Calculated properties

formula; case; method; remark; (+2/0) charge transition level above the VBM of amorphous Si4O5N2 [eV]; (+2/0) charge transition level below the CBM of amorphous Si4O5N2 [eV]; thermodynamic charge-state transition energy (+1/0) from the top of the silicon valence band [eV]; trap depth below the Si conduction band, +1/0 transition [eV]; (+1/0) charge transition level above the VBM of amorphous Si4O5N2 [eV]; (+1/0) charge transition level below the CBM of amorphous Si4O5N2 [eV]
O vacancy close to the Si(001)/Si4O5N2 interface; site in the amorphous Si4O5N2 film, 4.3 Å off interface 1, CN = 2 (Si); hybrid DFT (HSE06); "one site in one model; one charge is only metastable; this method missed its lab check"; 1.20; 4.81; -2.22; 3.34; 0.14; 5.86